Within r2SCAN+U+rVV10 and HSE06, TiBr2 (P-3m1, no. 164) is found to have a highest polar LO phonon frequency of 257 cm⁻¹.

Within r2SCAN and r2SCAN+rVV10, Sr2Ca2Bi2Se (I4/mmm, no. 139) is found to have a highest polar LO phonon frequency of 358 cm⁻¹.

Within r2SCAN and r2SCAN+rVV10, Te2Se (R3m) is found to have a highest polar LO phonon frequency of 205 cm⁻¹.

Cs2CeCl6 (P-3m1, no. 164) was studied in r2SCAN and r2SCAN+rVV10, where its highest polar LO phonon frequency equals 304 cm⁻¹.

Within r2SCAN and r2SCAN+rVV10, antifluorite Rb2Te is found to have a highest polar LO phonon frequency of 113 cm⁻¹.

Within r2SCAN, TaMnCoGa (F-43m, no. 216) is found to have a highest polar LO phonon frequency of 315 cm⁻¹.

Within r2SCAN, Sr3AgSbO6 (R-3c, no. 167) is found to have a highest polar LO phonon frequency of 620 cm⁻¹.

Within r2SCAN+U and HSE06, AlCrW2O8 (P2/c) is found to have a highest polar LO phonon frequency of 841 cm⁻¹.

Within r2SCAN, Ca2MgP2 (Cmc21) is found to have a highest polar LO phonon frequency of 407 cm⁻¹.

Within r2SCAN, Sr2InAlS5 (Cmc21, no. 36) is found to have a highest polar LO phonon frequency of 512 cm⁻¹.

Ag2SnTeS2 (Cmc21) was studied in r2SCAN and r2SCAN+rVV10, where its highest polar LO phonon frequency equals 372 cm⁻¹.

Within r2SCAN and HSE06, CuU3O10 (P-1, no. 2) is found to have a highest polar LO phonon frequency of 934 cm⁻¹.